* P₃Rh₅Sr (space group Cmcm): r²SCAN ρλ product along the least favorable axis 40.7 ×10⁻¹⁶ Ω m²